Computed values

## Ir$_3$S$_8$ (R$\bar{3}$, No. 148)
hybrid DFT (HSE06) results
calculated band gap: 0.0 eV

## Ti2Nb5Mo (I4/mmm), (100) surface, 4.6 Å film
hybrid DFT (HSE06) results
calculated band gap: 0.0 eV

## (100)-oriented AlAs$_2$In$_2$N surface (I$\bar{4}$m2, No. 119), 7.9 Å film
DFT (PBEsol) results
calculated band gap: 0.0 eV

## (110)-oriented AsGaInSb surface (P4mm, No. 99), 16.1 Å film
HISS results
calculated band gap: 0.0 eV

## AsCaZn (C2/m, No. 12)
TM results
calculated band gap: 0.4 eV

## Se$_4$TaW (Pmma, No. 51)
HISS results
calculated band gap: 0.0 eV

## Mo$_2$Pt$_2$Ru$_2$TaW (Cmmm, No. 65)
DFT (PBEsol) results
calculated band gap: 0.0 eV

## Ca2Mg3La (P4/mmm)
hybrid DFT (HSE06) results
calculated band gap: 0.0 eV